Simulation summary

Er-124 (Ba2Cu4ErO8), (110) surface, CuO-terminated, with O beneath | DFT-r2SCAN (remark: 4f moments left out) | moment within spheres of topmost atoms (Cu): 0.49 μB
Co3W (Pmmn, orthorhombic), (001) surface, terminated by 2 Co, with Co beneath | DFT-r2SCAN | moment within spheres of topmost atoms (Co): 1.67 μB
FeSiU (Pnma, orthorhombic), (101) surface, U-terminated, with USi beneath | DFT-r2SCAN | moment within spheres of topmost atoms (U): 2.42 μB | moment within spheres of topmost atoms (Fe): 1.05 μB
Sc3Zr2Co2 (C2/m), (001) surface, ending in Sc over Co | DFT-r2SCAN | moment within spheres of topmost atoms (Co): 0.14 μB
S2Ta (P6_3/mmc, hexagonal), (0001) surface, S-terminated, with Ta beneath | r2SCAN+rVV10 | moment within spheres of topmost atoms (Ta): 0.29 μB
Heusler Co2FeGe, (111) surface, terminated by a half-occupied layer of Ge, with Co beneath | DFT-r2SCAN | moment within spheres of topmost atoms (Co): 1.73 μB | moment within spheres of topmost atoms (Fe): 3.05 μB
LiLa4NiO8 (Cmmm), (110) surface, ending in half a plane of Li over La | r2SCAN+U | moment within spheres of topmost atoms (Ni): 0.93 μB
Cu2O7PV (Cm, monoclinic), (010) surface, Cu-terminated, with 2 O beneath | DFT-r2SCAN | moment within spheres of topmost atoms (Cu): 0.62 μB
B2FeMo2 (P4/mbm, tetragonal), (201) surface, B-terminated, with Mo beneath | DFT-r2SCAN | moment within spheres of topmost atoms (Fe): 2.64 μB
MoO4W (P-1, triclinic), (001) surface, O-terminated, with O and Mo beneath | DFT-r2SCAN | moment within spheres of topmost atoms (Mo): 1.13 μB
CrIr3 (Pm-3m, cubic), (110) surface, terminated by a half-occupied layer of CrIr, with 2 Ir beneath | DFT-r2SCAN | moment within spheres of topmost atoms (Ir): 0.35 μB | moment within spheres of topmost atoms (Cr): 3.24 μB
BaAg2CuV2O8 (P-1), (001) surface, ending in half a plane of Cu over O, O, Ag, O, V, O and Ba | DFT-r2SCAN | moment within spheres of topmost atoms (Cu): 0.51 μB
LaNiO2(O2) (P-1), (110) surface, ending in O over O and LaNi | r2SCAN+U | moment within spheres of topmost atoms (Ni): 0.88 μB
EuGeLi2S4 (I-42m, tetragonal), (110) surface, terminated by a half-occupied layer of Li, with S beneath | DFT-r2SCAN | moment within spheres of topmost atoms (Eu): 6.88 μB
FeZn2Zr6 (P-62m, hexagonal), (10-10) surface, Zr-terminated, with Zn beneath | DFT-r2SCAN | moment within spheres of topmost atoms (Fe): 1.25 μB
BaMnS2 (Cmcm, orthorhombic), (100) surface, BaMnS2-terminated, with BaMnS2 beneath | r2SCAN+rVV10 | moment within spheres of topmost atoms (Mn): 3.85 μB
cubic Laves phase Al2Eu, (100) surface, terminated by a half-occupied layer of Al, with Eu beneath | DFT-r2SCAN | moment within spheres of topmost atoms (Eu): 6.99 μB
HfO4V (I4_1md, tetragonal), (110) surface, O-terminated, with O and HfV beneath | r2SCAN+U | moment within spheres of topmost atoms (V): 0.71 μB
CeS6Y3 (P2_1/m, monoclinic), (001) surface, S-terminated, with YS beneath | DFT-r2SCAN | moment within spheres of topmost atoms (Ce): 0.99 μB
Fe4Si2Zr (Pnnm, orthorhombic), (010) surface, terminated by a half-occupied layer of Zr, with Fe beneath | DFT-r2SCAN | moment within spheres of topmost atoms (Fe): 2.76 μB
6H-BaFeO3 (P63/mmc), (0001) surface, ending in half a plane of Fe over 3 O | DFT-r2SCAN | moment within spheres of topmost atoms (Fe): 3.21 μB
GaMnNi2 (I4/mmm, tetragonal), (101) surface, terminated by a half-occupied layer of Mn, with Ni beneath | DFT-r2SCAN | moment within spheres of topmost atoms (Mn): 4.01 μB | moment within spheres of topmost atoms (Ni): 0.41 μB
CaIrO3 (Cmcm), (100) surface, ending in CaIrO3 over CaIrO3 | DFT-r2SCAN | moment within spheres of topmost atoms (Ir): 0.15 μB
NiS6Ti3 (R-3, rhombohedral), (10-10) surface, NiS6Ti3-terminated, with NiS6Ti3 beneath | DFT-r2SCAN | moment within spheres of topmost atoms (Ni): 0.70 μB | moment within spheres of topmost atoms (Ti): 0.10 μB
trirutile CoO6Sb2, (100) surface, terminated by 3 O, with CoSb2 beneath | r2SCAN+U | moment within spheres of topmost atoms (Co): 2.58 μB
Ba2Cl7Gd (P2_1/c, monoclinic), (102) surface, terminated by 2 Cl, with Cl beneath | r2SCAN+rVV10 | moment within spheres of topmost atoms (Gd): 6.94 μB
CuV3O8 (P-1), (010) surface, ending in VO over O | DFT-r2SCAN | moment within spheres of topmost atoms (Cu): 0.00 μB | moment within spheres of topmost atoms (V): 0.00 μB
EuKO3Pd (C2/m, monoclinic), (001) surface, K-terminated, with O beneath | DFT-r2SCAN | moment within spheres of topmost atoms (Eu): 6.06 μB
CrO7P2Sr (P2_1/c, monoclinic), (100) surface, Sr-terminated, with O beneath | r2SCAN+U | moment within spheres of topmost atoms (Cr): 3.03 μB
CoGe2O7Sr2 (P-42_1m, tetragonal), (101) surface, terminated by O (out of GeO), with Sr, O, O, Ge (out of GeO) and O beneath | r2SCAN+U | moment within spheres of topmost atoms (Co): 2.42 μB
Fe(TeO3)F (P21/c), (001) surface, ending in O over Te | r2SCAN+U | moment within spheres of topmost atoms (Fe): 3.96 μB
cubic O3RuSr, (221) surface, terminated by a half-occupied layer of RuO2, with SrO beneath | DFT-r2SCAN | moment within spheres of topmost atoms (Ru): 0.43 μB